Calculated properties

At the RPA@r2SCAN level, MgAl2GeO6 [P-3m1] shows a formation enthalpy of -2.72 eV atom⁻¹. At the HSE06 level, Ni6TiGe6 [#191] (remark: doubtful: it includes the strain energy of another functional's geometry) shows a formation enthalpy of -0.38 eV atom⁻¹. According to r2SCAN+rVV10, TiSn3SSe7 [P3m1] (remark: doubtful: it includes the strain energy of another functional's geometry) has a formation enthalpy of -0.66 eV atom⁻¹. At the MACE-MPA-0+D3(BJ) (machine-learned potential) level, Al2Te2S3 [#12] shows a formation enthalpy of -0.58 eV atom⁻¹.